Crystal & Space group & Method & Result \\
\hline
BaSr$_3$Sb$_4$Se$_8$F$_4$ & P1, no. 1 & r2SCAN+rVV10 & bulk modulus 28 GPa \\
Pb$_4$Sn$_2$TaAsO$_{13}$ & Pc, no. 7 & r2SCAN & shear modulus 78 GPa; Young's modulus 198 GPa \\